Computed values

MnFeO(PO4) [Pnma]
functional: r2SCAN
formation energy: -2.1 eV per atom

Ag2SnSe2S [Cmc2_1]
functional: r2SCAN
formation energy: -0.3 eV per atom

InAsTe3 [P2_1/m]
functional: optB86b-vdW
formation energy: -0.1 eV per atom

Zr4IrGa [P4/mcc]
functional: r2SCAN
formation energy: -0.6 eV per atom

Co2Sn [Cmcm]
functional: r2SCAN
formation energy: 0.3 eV per atom

CaB2C2 [I4/mcm]
functional: HSE06
formation energy: -0.4 eV per atom

La5Pt6 [Cmmm]
functional: r2SCAN
formation energy: -1.2 eV per atom

BaCu2Te2 [Pnma]
functional: HSE06+D3
formation energy: -1.0 eV per atom

FeAlTiO5 [Cmc2_1]
functional: r2SCAN
formation energy: -2.8 eV per atom

Zn2V3O8 [P6_3mc]
functional: r2SCAN+U
formation energy: -2.2 eV per atom

Er3Fe2Si3 [Cmcm]
functional: r2SCAN
formation energy: -0.7 eV per atom

Ac2PuO6 [Pnnm]
functional: r2SCAN
formation energy: -3.3 eV per atom

Ti3SiO [Cmcm]
functional: r2SCAN
formation energy: -1.6 eV per atom

KNbS2 [P6_3/mmc]
functional: r2SCAN+rVV10
formation energy: -1.4 eV per atom

Sc2NbNi9 [P6_3/mmc]
functional: r2SCAN
formation energy: -0.4 eV per atom

KFe2Al3Si2O10(OH)2 [P1]
functional: r2SCAN
formation energy: -2.5 eV per atom